| Formula | Case | Theory | Remark | X-ray absorption peak energy E_p (O K edge, 5th of 5 peaks) [eV] |
|---|---|---|---|---|
| amorphous-phase InGaZnO₄ | O atom (of a hydroxyl; neighbours Zn at 1.99 Å (which has 4 O), Zn at 2.04 Å (6 O), In at 2.15 Å (6 O); H at 1.007 Å; 1.01 Å from the defect) at interstitial H (charge +1; as a hydroxyl; nearest metals Zn at 2.3 Å, Zn at 2.3 Å, Zn at 2.6 Å, Zn at 2.6 Å and In at 2.8 Å), 1 eV broadening applied, energy calibrant: measured ZnO peak | r²SCAN with a full core hole | such values missed their lab check; a learned potential made the glass | 546.0 |
| amorphous In-Ga-Zn-O (In:Ga:Zn = 4:1:1) | O atom (neighbours In at 2.05 Å (which has 5 O), In at 2.07 Å (5 O), In at 2.14 Å (4 O); 2.44 Å from the defect) at an O vacancy (charge 0; the missing O was bonded to 4 In; nearest metals In at 1.6 Å, In at 2.0 Å, In at 2.2 Å, In at 2.6 Å and Ga at 3.7 Å), 1 eV broadening applied, energy calibrant: measured ZnO peak | r²SCAN with half a core hole | such values missed their lab check; a learned potential made the glass; it may ionize in a larger cell | 545.3 |